Calculated properties

GGA-PBEsol run on In₂GaAlO₆ in R3, at a pressure of 2 GPa finished: mean electron mass = 0.23 electron masses
GGA-PBEsol run on WMoO₆ in Fm3̄m, biaxial ε_∥ = -2.4%, (001) plane (remark: doubtful: the gap is so narrow that the bands may be inverted) finished: mean electron mass = 0.21 electron masses